GaAs(100)-(2×2), ending in As-S pairs, recoil ejection of AsS from the surface, kick along the outward normal to the group AsS as a whole with ligands that it shared with its neighbours, which has 2 As-Ga and 2 S-Ga bonds to the surface and whose As is outermost, 1.28 nm² cell at 0 K by r²SCAN molecular dynamics (remark: not checked against measurements) -> estimated outward kinetic energy of the ejected AsS after a recoil of 7.787 eV 0.60 eV, estimated outward kinetic energy of the ejected AsS after a recoil of 10.22 eV 3.07 eV